## ordered InSe0.75S0.25, sheet, +4% biaxial strain in its plane
DFT-LDA results
remark: doubtful
E_vac − E_CBM: 5.34 eV

## LaScGeI2, sheet
HSE03 results
remark: doubtful
E_vac − E_CBM: 4.28 eV